DFT results

Task: estimate the r2SCAN+rVV10 with HSE06 band edges result for MoSi2(110)/1L-antimonene (remark: this method failed a lab check: a barrier's change between two contacts, against spectra).
Answer: n-type Schottky barrier 0.601 eV and p-type Schottky barrier 0.868 eV

Task: estimate the DFT (r2SCAN) result for Zr2HfN (C2221, no. 20).
Answer: compression modulus 149 GPa